the (10-10) Ca2Au6Sb surface [P-3m1] (d_slab = 22.0 Å) was studied in r²SCAN+rVV10, where its N(E) within ~0.2 eV of E_F equals 0.313 states/eV per atom.

ZnSn2Bi [R3m] was studied in sX-LDA, where its N(E) within ~0.2 eV of E_F equals 0.386 states/eV per atom and its average Fermi velocity equals 9.330 10⁵ m/s.

Within r2SCAN, the (110) NiAu3 surface [P4/mmm] (d_slab = 4.1 Å) is found to have a N(E) within ~0.2 eV of E_F of 0.486 states/eV per atom, a spin polarisation near the Fermi level of -21.35 % and a largest local magnetic moment (spin contribution) of 1.095 Bohr magnetons.

Within PBEsol, the (010) surface of LaZn2GaGe [Imm2] (8.6 Å film) (remark: doubtful) is found to have a N(E) within ~0.2 eV of E_F of 0.506 states/eV per atom.

the (001) YScSi surface [I4/mmm] (d_slab = 7.6 Å) was studied in HSE06, where its N(E) within ~0.2 eV of E_F equals 1.145 states/eV per atom.

Within r2SCAN, a (110) thin film of ScSbSe (thickness: approx. 11 Å, indexing: ordered cell, substitution: In for outermost Sc) is found to have a N(E) within ~0.2 eV of E_F of 0.449 states/eV per atom.

The (0001) surface of Tb2O3 [P-3m1] (5.8 Å film) was studied in PBEsol, where its N(E) within ~0.2 eV of E_F equals 2.869 states/eV per atom, its spin polarisation near the Fermi level equals -100 % and its largest local magnetic moment (spin contribution) equals 5.801 Bohr magnetons.

Within r2SCAN, the (110) Mg4AgIn5 surface [P4/mmm] (d_slab = 6.8 Å) (remark: doubtful) is found to have a N(E) within ~0.2 eV of E_F of 0.440 states/eV per atom.

The (10-10) surface of Hf2Si [P-62m] (18.8 Å film) was studied in r2SCAN, where its N(E) within ~0.2 eV of E_F equals 0.587 states/eV per atom.

the (11-20) Pt2Ni3Sn4 surface [P3m1] (d_slab = 8.3 Å) was studied in vdW-DF3-opt2, where its N(E) within ~0.2 eV of E_F equals 0.628 states/eV per atom.

A (100) film of Sc2Zn2Sn (about 10 Å thick (on the ordered crystal's own axes)) was studied in v2-sregTM, where its N(E) within ~0.2 eV of E_F equals 0.686 states/eV per atom.

Within r2SCAN, CrNi5 [P-62m] is found to have a N(E) within ~0.2 eV of E_F of 1.088 states/eV per atom, a spin polarisation near the Fermi level of -33.56 % and a largest local magnetic moment (spin contribution) of 2.454 Bohr magnetons.

Within r2SCAN, the (10-11) Ta5Nb2Ni6 surface [R-3m] (d_slab = 4.2 Å) is found to have a N(E) within ~0.2 eV of E_F of 1.016 states/eV per atom.

Within r²SCAN+rVV10, Sc2Hf2Co3 [R-3m] is found to have a N(E) within ~0.2 eV of E_F of 0.363 states/eV per atom.

The (100) surface of FeCoPt [I4mm] (4.0 Å film) was studied in HSE12s, where its N(E) within ~0.2 eV of E_F equals 0.334 states/eV per atom, its spin polarisation near the Fermi level equals -39.19 % and its largest local magnetic moment (spin contribution) equals 3.503 Bohr magnetons.

Within r2SCAN, IrCu3 [P4/nmm] is found to have a N(E) within ~0.2 eV of E_F of 0.390 states/eV per atom.

the (110) CrGeO4 surface [I41md] (d_slab = 8.8 Å) was studied in BEEF-vdW, where its N(E) within ~0.2 eV of E_F equals 0.317 states/eV per atom, its spin polarisation near the Fermi level equals 100 % and its largest local magnetic moment (spin contribution) equals 2.330 Bohr magnetons.

Within HSE06, SrMg2AuGa [I4mm] is found to have a N(E) within ~0.2 eV of E_F of 0.557 states/eV per atom.

Within LDA, the (001) AuAsTe surface [P21/c] (d_slab = 12.9 Å) is found to have a N(E) within ~0.2 eV of E_F of 0.394 states/eV per atom.

Within PBEsol, the (110) ScZrNi2 surface [Fm-3m] (d_slab = 6.7 Å) is found to have a N(E) within ~0.2 eV of E_F of 0.795 states/eV per atom.

CaNiCN [P4/nmm] was studied in LDA, where its N(E) within ~0.2 eV of E_F equals 0.308 states/eV per atom.

Within GAM, the (11-20) Ca4Ag2ZnGa surface [R-3m] (d_slab = 12.8 Å) is found to have a N(E) within ~0.2 eV of E_F of 0.733 states/eV per atom.

Ag3In [Pmmn] was studied in r2SCAN, where its N(E) within ~0.2 eV of E_F equals 0.298 states/eV per atom.

IrRh [Pmmn] was studied in rev-vdW-DF2, where its N(E) within ~0.2 eV of E_F equals 1.106 states/eV per atom.

the (10-11) PdCu2Sn4 surface [R-3m] (d_slab = 3.7 Å) was studied in rMS-RPBEl, where its N(E) within ~0.2 eV of E_F equals 0.391 states/eV per atom.

Y2CuGe6 [Amm2] was studied in r2SCAN, where its N(E) within ~0.2 eV of E_F equals 0.205 states/eV per atom.

the (010) Sc6SeS5 surface [C2/m] (d_slab = 16.5 Å) was studied in r²SCAN+SOC, where its N(E) within ~0.2 eV of E_F equals 0.388 states/eV per atom.

Within MGGAC, the (001) IrBi2 surface [C2/m] (d_slab = 11.7 Å) is found to have a N(E) within ~0.2 eV of E_F of 0.475 states/eV per atom.

the (11-20) ordered Sn0.25Ge0.75 surface [R-3] (d_slab = 15.5 Å) was studied in GAM, where its N(E) within ~0.2 eV of E_F equals 0.324 states/eV per atom.

the (11-20) Cr2RhN surface [R3m] (d_slab = 5.4 Å) was studied in HSE06 (remark: doubtful), where its N(E) within ~0.2 eV of E_F equals 0.317 states/eV per atom.

A (010) thin film of Pd6AuZn2 (~11 Å thick ({001} of the parent tetragonal lattice), outermost Pd replaced by Cu) was studied in PBEsol, where its N(E) within ~0.2 eV of E_F equals 0.377 states/eV per atom.

the (101) RhPdBi4 surface [P4/mmm] (d_slab = 11.6 Å) was studied in r²SCAN+SOC (remark: doubtful: the k-mesh, or the interpolation on it, may be too coarse), where its N(E) within ~0.2 eV of E_F equals 0.472 states/eV per atom.